Simulation summary

Task: estimate the DFT-r2SCAN result for Ni substituting for Co (site 4 of 4) in IrCo2 (P-3m1) (4.17% Ni) (remark: not the ground state).
Answer: a-axis length 2.627 Å, unit cell dimension c 24.59 Å, ⟨d_NN⟩ (dopant site, 12-fold coordination) 2.544 Å and relative change in volume per atom 0.058 %

Task: estimate the vdW-DF-cx result for ordered In0.25Al0.75As (I212121).
Answer: theoretical largest gap near E_F 1.455 eV and theoretical energy of the lowest unoccupied state relative to the highest occupied state 1.455 eV